With DFT (LDA), we obtain for a (10-10) film of SnCu (about 11 Å thick, with Bi for the outermost Sn) (remark: doubtful) a N(E) within ~0.2 eV of E_F of 0.401 states/eV per atom.
Calculations on rhombohedral Sn4GeSeTe4 [R3m] with DFT-PBEsol yield a lattice parameter a of 4.332 angstrom, a unit-cell edge length c of 53.56 angstrom, a crystal density of 6.506 g/cm^3, a nearest-neighbor distance averaged over all atoms of 2.988 angstrom and a smallest interatomic separation of 2.897 angstrom.